DFT results

| Formula | Symmetry | Functional | Elastic-constant Debye temperature T_D [K] |
|---|---|---|---|
| orthorhombic ScNi4Ga | Cmmm | DFT-PBEsol | 457.3 |
| ScAgS2 | P3m1 | DFT-PBEsol | 265.9 |
| rhombohedral Ba2PtSe | R-3m | DFT-PBEsol | 179.8 |
| CuIr2 | P-3m1 | DFT-HSE06 | 385.6 |